H-covered Si(001)-2×1, reaction SiHCl(g) + H* → SiH2Cl* (insertion in a surface bond) at a surface Si atom, 2.36 nm² cell by r²SCAN+rVV10 -> R(Si-Si) in the transition-state geometry, new bond 2.35 Å, TS distance between the Si and H atoms that become bonded 1.66 Å, d(Si–H) at the TS (bond cleaved) 1.80 Å, lower bound on the imaginary frequency of the transition state 373 cm-1
hydrogen-covered Si₀.₂₅Ge₀.₇₅ (001) surface with 2×1 periodicity, apart from the reaction site, with in-plane lattice constrained to silicon (ε = −3.0%), reaction SiHCl3(g) → SiHCl2* + Cl* (dissociative adsorption) at the two atoms of one dimer (bare Si and bare Si), 2.36 nm² surface cell by r²SCAN+rVV10 (remark: one random arrangement of the alloy) -> R(Si-Si) in the transition-state geometry, new bond 3.07 Å, TS distance between the Cl and Si atoms that become bonded 2.41 Å, d(Si–Cl) at the TS (bond cleaved) 2.16 Å, lower bound on the imaginary frequency of the transition state 100 cm-1
otherwise H-covered Si0.5Ge0.5(001)-2×1, strained to the lattice of Si (−2.0%), reaction SiHCl3(g) → SiHCl2* + Cl* (dissociative adsorption) at the two atoms of one dimer (bare Si and bare Si), 2.36 nm² cell by r²SCAN+rVV10 (remark: one random arrangement of the alloy) -> R(Si-Si) in the transition-state geometry, new bond 3.06 Å, TS distance between the Cl and Si atoms that become bonded 2.42 Å, d(Si–Cl) at the TS (bond cleaved) 2.16 Å, lower bound on the imaginary frequency of the transition state 99 cm-1
4H-SiC(0001) covered with H, reaction SiH4(g) + H* → SiH3* + H2(g) (exchange with a surface group; the molecule's Si atom gives one of its own H atoms to the leaving group, and takes the surface's) at a surface Si atom, 0.98 nm² surface cell by r²SCAN+rVV10 (remark: the saddle covers only part of the step) -> R(Si-Si) in the transition-state geometry, new bond 4.25 Å, TS distance between the Si and H atoms that become bonded 2.79 Å, R(H-H) in the transition-state geometry, new bond 1.14 Å, length of the shortest of 3 scissile Si–H bonds in the TS geometry 1.49 Å, TS bond length r(Si–H), longest of 3 bonds broken in the reaction 1.64 Å, lower bound on the imaginary frequency of the transition state 1029 cm-1
H-covered silicon (001) surface with 2×1 periodicity, apart from the reaction site, containing one Sb atom in the nearest like top-layer site not bonded to the reaction site, reaction SiHCl3(g) → SiHCl2* + Cl* (dissociative adsorption) at the two atoms of one dimer (bare Si and bare Si), H-free Sb, 2.36 nm² cell by r²SCAN+rVV10 -> R(Si-Si) in the transition-state geometry, new bond 3.08 Å, TS distance between the Cl and Si atoms that become bonded 2.40 Å, d(Si–Cl) at the TS (bond cleaved) 2.16 Å, lower bound on the imaginary frequency of the transition state 97 cm-1
adsorbate-free Si(001)-2×1 with one Ga atom on the nearest crystallographically similar top site not bonded to the site, reaction SiH2Cl2(g) → SiHCl2* + H* (dissociative adsorption) at the two atoms of one dimer (bare Si and bare Si), 2.36 nm² surface cell by r²SCAN+rVV10 -> R(Si-Si) in the transition-state geometry, new bond 2.88 Å, TS distance between the H and Si atoms that become bonded 1.67 Å, d(Si–H) at the TS (bond cleaved) 1.61 Å, lower bound on the imaginary frequency of the transition state 90 cm-1
clean Si(001)-2x1, reaction Si2H6(g) → Si2H5* + H* (dissociative adsorption; Si2H5 goes to the Si atom and H to the As atom) at the two atoms of one dimer (bare Si and bare As), 2.36 nm² surface cell by r²SCAN+rVV10 -> R(Si-Si) in the transition-state geometry, new bond 2.54 Å, TS distance between the H and As atoms that become bonded 1.81 Å, d(Si–H) at the TS (bond cleaved) 1.82 Å, lower bound on the imaginary frequency of the transition state 933 cm-1
strained Si₀.₇₅Ge₀.₂₅(001)-(2×1):H, lattice-matched in plane to Si (strain −1.0%), reaction Si2H6(g) + H* → SiH3* + SiH4(g) (exchange with a surface group; the molecule's Si atom gives one of its own H atoms to the leaving group, and takes the surface's) at a surface Si atom, 2.36 nm² surface cell by r²SCAN+rVV10 (remark: one random arrangement of the alloy) -> R(Si-Si) in the transition-state geometry, new bond 3.18 Å, distance between Si and H at the transition state, the shorter of two bonds the reaction forms 1.60 Å, TS bond distance Si-H, longer of the two bonds formed in the reaction 2.34 Å, TS bond length of the Si–Si bond that is cleaved 2.52 Å, transition-state interatomic distance of the Si–H bond broken in the reaction, smaller of two values 1.50 Å, TS bond length of the longer of the two Si–H bonds that are cleaved 1.76 Å
clean (100) surface of TiN, reaction Si2Cl6 → SiCl3* + SiCl3*, 1.16 nm² supercell by r²SCAN+rVV10 -> Si-Si distance at the transition state, for a bond that the reaction breaks 3.73 Å, lower bound on the imaginary frequency of the transition state 59 cm-1